{"compound": "KBi3O4Cl2", "space_group": "Amm2, No. 38", "method": "r2SCAN shifted to the HSE06 gap", "static refractive index n(0)": 2.12, "ε_inf": 4.48, "real refractive index (589 nm)": 2.19, "long-wavelength birefringence": 0.134, "birefringence at 589 nm": 0.150, "Abbe number (ν_d)": 22}
{"compound": "Na4U3TiN8 (sodium uranium titanium nitride)", "space_group": "C2, No. 5", "method": "DFT (r2SCAN)", "energy above hull (E_hull) [meV atom⁻¹]": 32, "E_coh [eV atom⁻¹]": 5.19, "calculated density [g/cm³]": 7.14, "E_form (SOC) [eV atom⁻¹]": -1.249}
{"compound": "Sc-Co-Ir compound Sc6CoIr5", "space_group": "Cmmm, No. 65", "method": "DFT (r2SCAN)", "⟨V_Bader⟩(Sc) [Å3]": 9.6, "⟨V_Bader⟩(Co) [Å3]": 17.5, "⟨V_Bader⟩(Ir) [Å3]": 24.4}
{"compound": "Ag-Zn-Al compound Ag3Zn3Al2", "space_group": "C2/m, No. 12", "method": "DFT (r2SCAN)", "CIE L*": 87, "CIELAB a* (+ red, − green)": -1, "colour coordinate b*": -2, "C* (CIELAB color)": 2}
{"compound": "Pt5AuZn6", "space_group": "Cmmm", "method": "DFT (r2SCAN)", "⟨V_Bader⟩(Pt) [Å3]": 18.4, "⟨V_Bader⟩(Au) [Å3]": 18.4, "⟨V_Bader⟩(Zn) [Å3]": 10.3}
{"compound": "Eu-Pd-In compound Eu2Pd2In", "space_group": "C2/c, No. 15", "method": "DFT (r2SCAN)", "elastic modulus c44 [GPa]": 22.2, "elastic modulus c55 [GPa]": 26.6, "elastic modulus c66 [GPa]": 23.6, "elastic modulus c15 [GPa]": -7.8, "elastic modulus c25 [GPa]": 1.1, "elastic modulus c35 [GPa]": -2.6}
{"compound": "Ta-Ni-Pt compound TaNi2Pt", "space_group": "Cmcm, No. 63", "method": "DFT (r2SCAN)", "ρ × λ (worst axis) [×10⁻¹⁶ Ω m²]": 24.2}
{"compound": "Ca2Pd2Ge", "space_group": "Fdd2", "method": "DFT (r2SCAN)", "remark": "metallic, and in good metals electrons carry most of the heat", "electronic thermal conductivity κ_e at 300 K estimated using the Wiedemann-Franz law [W/m-K]": 9.9, "bulk/shear modulus ratio": 2.51, "longitudinal sound velocity [km s⁻¹]": 4.21, "v_t [km s⁻¹]": 2.14, "Debye sound velocity v_D [km s⁻¹]": 2.40, "T_Debye [K]": 258, "theoretical minimum κ_L [W/m-K]": 0.61}